Calculated properties

ordered Ba1.5Sr0.5MnO3 (space group C2, no. 5), on the lattice of Ba3SrCu2O6; PBEsol+DMFT; largest local d moment surviving at long times in the paramagnet 4.704 Bohr magnetons; maximum short-time (τ = 0) d-shell moment 4.735 Bohr magnetons
Pb5SnSe6 (space group P-3m1), +2% biaxial strain in the (11-20) plane; PBEsol; strain-induced change in total energy 6.596 meV atom⁻¹; average in-plane stress (tensile positive) 1.867 GPa
InAl2P3 (indium aluminum phosphide) (space group C2/m, no. 12), at 1 GPa; LDA; calculated energy band gap 0.46 eV
Zr3CrAl2C2 (zirconium chromium aluminum carbide) (space group P3m1, no. 156), on the lattice of Ta3CrAl2C2; r2SCAN; mean density of states in a window of roughly ±0.2 eV centred on EF 0.440 states/eV per atom
In4NSb3 (space group R3m), at 6 GPa; HSE06; cell volume per atom 27.0 A^3/atom
LaCoPtSi2 (lanthanum cobalt platinum silicide) (space group P4/nmm, no. 129); r2SCAN; cell volume per atom 17.3 A^3/atom
PdPtSi2 (palladium platinum silicide) (space group P4mm, no. 99), -1% uniaxial strain along [100]; PET-OMat-S (machine-learned potential); cell volume per atom 14.7 A^3/atom
Ag2ZnS2 (silver zinc sulfide) (space group P21/c, no. 14); vdW-DF; formation enthalpy -0.35 eV per atom
intermetallic Fe2Pt3Al (space group Cmmm, no. 65), no spin; PBEsol; unit cell dimension a 3.771 Å; lattice parameter b 11.36 Å; c-axis length 7.341 Å; volumetric mass density 15.30 g/cm3; average nearest-neighbor distance ⟨dNN⟩ 2.593 Å
intermetallic Co5Al6 (space group Immm, no. 71), -0.8% uniaxial strain along [100]; MEAM (force field); strain-induced change in total energy 0.642 meV atom⁻¹; uniaxial stress (tension positive) -2.067 GPa
intermetallic VHg (space group P21/m, no. 11); MACE-MPA-0 (machine-learned potential); formation enthalpy 0.24 eV per atom
C18H4I4N4S4 (space group P-1, no. 2), at 4 GPa; rVV10; calculated minimum direct energy gap 1.141 eV
intermetallic FeCo2Al3 (space group I4/mmm, no. 139), I4/mmm order with 56% unlike pairs; HSE06; mean density of states in a window of roughly ±0.4 eV centred on EF 0.214 states/eV per atom
Ag4SeF2 (space group I4/mmm, no. 139); MS-B86bl (remark: doubtful: it includes the strain energy of another functional's geometry); formation enthalpy -0.40 eV per atom
Hf2ZrN (hafnium zirconium nitride) (space group Cmmm, no. 65); HSE12s; calculated energy band gap 0.00 eV
Ni5Cu4Sn2Sb (space group P3m1); vdW-DF; mean density of states in a window of roughly ±0.4 eV centred on EF 0.571 states/eV per atom